DFT results

MoS4W, freestanding sheet, biaxial in-plane strain ε = +6% / r2SCAN meta-GGA / strain energy per atom: 106.7 meV atom⁻¹ / average in-plane stress σ2D (+ tensile, − compressive): 8.768 N/m
ReSTe in R3m / PBE+D3(BJ) / DOS near EF (about ±0.2 eV): 0.599 states/eV per atom / ⟨vF⟩: 4.196 10⁵ m/s